Simulation summary

We ran DFT-r2SCAN on V_O-mediated S_O diffusion in hafnon (HfSiO4) (path: the lowest for long-range travel, charge +2) (remark: not checked against measurements) and found that its migration barrier at a hydrostatic volume change of -1.5% is 2.532 eV, its migration barrier at a hydrostatic volume change of +1.5% is 2.351 eV, its migration barrier at -2% biaxial strain in the (001) plane is 2.411 eV, its migration barrier at +2% biaxial strain in the (001) plane is 2.393 eV, its migration barrier at -1% strain under uniaxial stress along [100] in the most favourable orientation is 2.320 eV and its migration barrier at +1% strain under uniaxial stress along [100] in the most favourable orientation is 2.329 eV.

When interstitial Ca (Ca_i) diffusion in rutile GeO2 [P4_2/mnm, #136] (path: the lowest for long-range travel along one line, charge +2) is calculated with DFT-r2SCAN (remark: a rival form or path lies close; not checked against measurements), the migration barrier at a hydrostatic volume change of -1.5% is 0.429 eV, the migration barrier at a hydrostatic volume change of +1.5% is 0.332 eV, the migration barrier at -2% biaxial strain in the (001) plane is 0.778 eV, the migration barrier at -1% strain under uniaxial stress along [100] in the most favourable orientation is 0.574 eV and the migration barrier at +1% strain under uniaxial stress along [100] in the most favourable orientation is 0.424 eV.

When V_Al-mediated In_Al diffusion in AlAs (path: the lowest for long-range travel, charge -3) is calculated with DFT-r2SCAN (remark: a rival form or path lies close; not checked against measurements), the migration barrier at a hydrostatic volume change of -1.5% is 1.897 eV, the migration barrier at a hydrostatic volume change of +1.5% is 1.954 eV, the migration barrier at -2% biaxial strain in the (001) plane in the most favourable orientation is 1.677 eV, the migration barrier at +2% biaxial strain in the (001) plane in the most favourable orientation is 1.827 eV, the migration barrier at -1% strain under uniaxial stress along [110] in the most favourable orientation is 1.847 eV and the migration barrier at +1% strain under uniaxial stress along [110] in the most favourable orientation is 1.911 eV.

We ran DFT-r2SCAN on interstitial Ti (Ti_i) diffusion in wurtzite BeO [P6_3mc, #186] (path: the lowest for long-range travel within one plane, charge +2) (remark: the supercell may bias an open shell's anisotropy; not checked against measurements) and found that its migration barrier at a hydrostatic volume change of -1.5% is 1.206 eV, its migration barrier at a hydrostatic volume change of +1.5% is 1.229 eV, its migration barrier at -2% biaxial strain in the (001) plane is 1.000 eV, its migration barrier at +2% biaxial strain in the (001) plane is 1.332 eV, its migration barrier at -1% strain under uniaxial stress along [100] in the most favourable orientation is 1.148 eV and its migration barrier at +1% strain under uniaxial stress along [100] in the most favourable orientation is 1.200 eV.

When Co migration by the interstitial mechanism in cubic BAs [F-43m] (path: the lowest for long-range travel, charge +1) is calculated with DFT-r2SCAN (remark: not checked against measurements), the migration barrier at a hydrostatic volume change of -1.5% is 1.967 eV, the migration barrier at a hydrostatic volume change of +1.5% is 1.864 eV, the migration barrier at -2% biaxial strain in the (001) plane in the most favourable orientation is 1.992 eV, the migration barrier at +2% biaxial strain in the (001) plane in the most favourable orientation is 1.781 eV, the migration barrier at -1% strain under uniaxial stress along [110] in the most favourable orientation is 1.890 eV and the migration barrier at +1% strain under uniaxial stress along [110] in the most favourable orientation is 1.843 eV.

When V_Si-mediated As_Si diffusion in zincblende SiC (path: the lowest for long-range travel, charge 0) is calculated with DFT-r2SCAN (remark: a rival form or path lies close; not checked against measurements), the migration barrier at a hydrostatic volume change of -1.5% is 4.569 eV, the migration barrier at a hydrostatic volume change of +1.5% is 4.157 eV, the migration barrier at -2% biaxial strain in the (001) plane in the most favourable orientation is 4.669 eV, the migration barrier at +2% biaxial strain in the (001) plane in the most favourable orientation is 3.884 eV, the migration barrier at -1% strain under uniaxial stress along [110] in the most favourable orientation is 4.507 eV and the migration barrier at +1% strain under uniaxial stress along [110] in the most favourable orientation is 4.298 eV.

We ran DFT-r2SCAN on interstitial Ru (Ru_i) diffusion in cassiterite (SnO2) (path: the lowest for long-range travel, charge +2) (remark: a change of spin could lower the barrier; a rival form or path lies close; the supercell may bias an open shell's anisotropy; not checked against measurements) and found that its migration barrier at a hydrostatic volume change of -1.5% is 1.845 eV, its migration barrier at a hydrostatic volume change of +1.5% is 1.707 eV, its migration barrier at -2% biaxial strain in the (001) plane is 1.511 eV, its migration barrier at +2% biaxial strain in the (001) plane is 2.123 eV, its migration barrier at -1% strain under uniaxial stress along [100] in the most favourable orientation is 1.850 eV and its migration barrier at +1% strain under uniaxial stress along [100] in the most favourable orientation is 1.911 eV.

We ran DFT-r2SCAN on V_Ca-mediated Ni_Ca diffusion in fluorite CaF2 (path: the lowest for long-range travel, charge -2) (remark: a rival form or path lies close; the supercell may bias an open shell's anisotropy; not checked against measurements) and found that its migration barrier at a hydrostatic volume change of -1.5% is 1.665 eV, its migration barrier at a hydrostatic volume change of +1.5% is 1.485 eV, its migration barrier at -2% biaxial strain in the (001) plane in the most favourable orientation is 1.561 eV, its migration barrier at +2% biaxial strain in the (001) plane in the most favourable orientation is 1.320 eV, its migration barrier at -1% strain under uniaxial stress along [110] in the most favourable orientation is 1.534 eV and its migration barrier at +1% strain under uniaxial stress along [110] in the most favourable orientation is 1.532 eV.

When V_Pt-mediated Zn_Pt diffusion in Pt (path: the lowest for long-range travel) is calculated with DFT-PBEsol (remark: a rival form or path lies close; this method missed its lab check), the migration barrier at a hydrostatic volume change of -1.5% is 1.488 eV, the migration barrier at a hydrostatic volume change of +1.5% is 1.327 eV, the migration barrier at -2% biaxial strain in the (111) plane in the most favourable orientation is 1.388 eV, the migration barrier at +2% biaxial strain in the (111) plane in the most favourable orientation is 1.268 eV, the migration barrier at -1% strain under uniaxial stress along [100] in the most favourable orientation is 1.358 eV and the migration barrier at +1% strain under uniaxial stress along [100] in the most favourable orientation is 1.300 eV.